Simulation summary

HSE06 ΔSCF on r2SCAN geometries run on amorphous InGaZnO4 of low density (5.53 g/cm³), O atom (neighbours Ga at 1.78 Å (which has 4 O), In at 1.98 Å (4 O); 3.89 Å from the defect) at an O vacancy (charge +2; the missing O was bonded to 3 In and 1 Zn; nearest metals In at 2.2 Å, In at 2.4 Å, In at 2.8 Å, In at 3.3 Å and Zn at 3.5 Å) (remark: not checked against measurements; a learned potential made the glass; includes a lasting rearrangement of the glass; without the cell's charged background, about 0.2 eV higher per unit of positive charge) finished: O 1s core-level binding energy shift relative to the O average in the defect-free film = -0.75 eV